Calculated properties

With r2SCAN, with the LDA for the positron, we obtain for W3CoB3 [Cmcm] a lifetime of delocalized positrons in the perfect lattice of 89 ps.
Calculations on delafossite CoPtO2 with two-component LDA yield a lifetime of delocalized positrons in the perfect lattice of 112 ps.
With two-component LDA, we obtain for ZnCo2O4 [Fd-3m] a lifetime of delocalized positrons in the perfect lattice of 129 ps.
With r2SCAN, with the LDA for the positron, we obtain for AgNiF3 [Cmcm] a lifetime of delocalized positrons in the perfect lattice of 140 ps.
Calculations on MgZrN2 [R-3m] with r2SCAN, with the LDA for the positron yield a lifetime of delocalized positrons in the perfect lattice of 134 ps.
With two-component LDA, we obtain for CuRu2O6 [P-1] a lifetime of delocalized positrons in the perfect lattice of 305 ps.
With two-component LDA, we obtain for rhombohedral perovskite LaCoO3 a lifetime of delocalized positrons in the perfect lattice of 115 ps.
Calculations on Zn2CoTa2O8 [C2/c] with two-component LDA yield a lifetime of delocalized positrons in the perfect lattice of 155 ps.
Calculations on Ag7PdF4 [P-3m1] with r2SCAN, with the LDA for the positron yield a lifetime of delocalized positrons in the perfect lattice of 134 ps.
With two-component LDA, we obtain for CoPdO2 delafossite a lifetime of delocalized positrons in the perfect lattice of 119 ps.
With two-component LDA, we obtain for FeGa7(BAs4O16)(AsO4)5 [C2] a lifetime of delocalized positrons in the perfect lattice of 213 ps.
With r2SCAN, with the LDA for the positron, we obtain for Ni6Ga2O7 [Fm-3m] a lifetime of delocalized positrons in the perfect lattice of 115 ps.
With r2SCAN, with the LDA for the positron, we obtain for Li2ZrN2 [P-3m1] a lifetime of delocalized positrons in the perfect lattice of 158 ps.
With r2SCAN, with the LDA for the positron, we obtain for K2Li2BaNiAs2S2 [Pmma] a lifetime of delocalized positrons in the perfect lattice of 224 ps.